DFT results

We ran DFT-r2SCAN on cubic BaRhSn [P2₁3, No. 198] and found that its stiffness coefficient c11 is 62.4 GPa, its stiffness coefficient c12 is 43.8 GPa and its stiffness coefficient c44 is 8.0 GPa.
We ran DFT-r2SCAN on Ni3Sn4 [C2/m] and found that its Ni 3d orbital occupancy per atom is 8.9, its EF-referenced center of mass of the occupied Ni 3d partial DOS is -2.04 eV, its Sn 5s orbital occupancy per atom is 1.5, its EF-referenced center of mass of the occupied Sn 5s partial DOS is -7.53 eV, its Sn 5p orbital occupancy per atom is 2.7 and its EF-referenced center of mass of the occupied Sn 5p partial DOS is -3.66 eV.
When monoclinic CdFe₂I₈ [C2/m, No. 12] is calculated with DFT-HSE06, the calculated VBM–CBM gap is 2.0 eV.
When orthorhombic CuHg₂AlTe₄ [Pmn2₁, No. 31] is calculated with r2SCAN+rVV10 shifted to the HSE06 gap, the n (E ∥ a, λ = 589 nm) is 3.74, the refractive index at 589 nm for light polarized along b is 3.78 and the RI at 589 nm (along c) is 3.58.
When monoclinic Sc₄GeTe₄ [C2/m, No. 12] is calculated with r2SCAN+rVV10, the solar absorptance αs (opaque) is 59 %, the luminous transmittance of a 10 nm thick film is 34 %, the hyperbolic bandwidth is 0.00 eV and the average interband contribution to Im(ε) in the 800–2500 nm range is 6.6.
When barite-type calcium sulfate is calculated with DFT-r2SCAN, the b-axis hole mass mh,b is 2.3 mₑ, the hole effective mass along the c axis is 11 mₑ and the hole effective mass along the a axis is 20 mₑ.
When triclinic Tl₂GaCrCl₆ [P1̄, No. 2] is calculated with r2SCAN+U+rVV10, the electron DOS effective mass is 6.6 mₑ, the effective density of states in the conduction band at 300 K is 4.2e+20 cm⁻³, the energy separation to the next conduction band of the same spin is 0.00 eV, the hole mass is 0.43 mₑ, the mh* (DOS) is 0.63 mₑ and the effective density of states for holes at T = 300 K is 1.2e+19 cm⁻³.
We ran r2SCAN+rVV10 on LiMn3Se2S4 [P-3m1] and found that its Mn 3d orbital occupancy per atom is 5.3, its EF-referenced center of mass of the occupied Mn 3d partial DOS is -3.83 eV, its Se 4p orbital occupancy per atom is 4.5, its EF-referenced center of mass of the occupied Se 4p partial DOS is -3.26 eV, its S 3p orbital occupancy per atom is 4.8 and its EF-referenced center of mass of the occupied S 3p partial DOS is -3.68 eV.